{"formula": "YGeF7", "sg": "No. 4", "xc": "r2SCAN", "fluorine 2p occupation number per atom": 5.6, "occupied F 2p band center relative to the valence band maximum [eV]": -1.75}
{"formula": "ScNiSn3", "sg": "No. 65", "xc": "r2SCAN", "nearest-neighbour Ni–Sn distance [Å]": 2.38, "nearest-neighbour Sc–Sn distance [Å]": 3.27}
{"formula": "Li5ReN4", "sg": "No. 59", "xc": "r2SCAN shifted to the HSE06 gap", "index of refraction for a-polarized light (589 nm)": 2.29, "refractive index n along [010] at λ = 589 nm": 2.34, "real part of the refractive index for E ∥ c at 589 nm": 2.22}
{"formula": "Rb2PoCl4", "sg": "No. 139", "xc": "r2SCAN+rVV10", "remark": "One compound that might be among its lowest competing phases, Rb5Po6Cl16 (structure by analogy, space group P4/mbm, with 54 atoms in its primitive cell), went uncalculated, so the energy above the hull may be too low", "hull distance [meV per atom]": 49}